Simulation summary

rev-vdW-DF2 on r²SCAN+rVV10 geometries gives the reaction Sn-O + NH3 → Sn-NH2 + H-O of one molecule with one Sn-O bond in ZnSnO₃ (amorphous) (at one representative 2.03 Å Sn–O bond, attacked Sn coordinated by 6 O, leaving O by 1 Zn and 2 Sn at 106° and 128° to that bond) (remark: barely checked against measurements; a learned potential made the glass; other bonds change too; probably about 0.2 eV too low, to judge by coupled cluster on molecules; the search is unsure in glasses with a metal; the energy may include a settling of the glass; a higher saddle may lie on the way) an energy of the activated complex relative to the free gas and the bare glass of 2.66 eV.